Computed values

1. Hf3RhMn2Al3 (space group #189): r²SCAN+rVV10 formation energy -0.49 eV/atom
2. C12H18As2O5 (space group #1), P = 1.5 GPa: r²SCAN+D3(BJ) calculated band gap 0.85 eV
3. Sc3In3SnSe8 (space group #166), P = 4 GPa: DFT-r2SCAN volume 24.6 Å³/atom
4. Ti2MnIr2CoAl2 (space group #115): MACE-MPA-0 (machine-learned potential) elastic constant C44 127.9 GPa, Poisson's ratio (Hill average) 0.291, longitudinal speed of sound in a polycrystal 5.613 km/s, transverse speed of sound in a polycrystal 3.046 km/s, elastic Debye temperature 422.4 K
5. NbCuCo (space group #194): DFT-PBEsol density of states within about 0.2 eV of the Fermi level 0.699 states/eV per atom
6. ordered Al0.5Ga1.5Te3 (space group #148): MACE-MPA-0 (machine-learned potential) bulk modulus 34 GPa
7. AuSi2 (space group #61): DFT-PBEsol volume 17.1 Å³/atom
8. HfNb3O8 (space group #166), in the HfZr3O8 lattice: DFT-r2SCAN calculated band gap 0.00 eV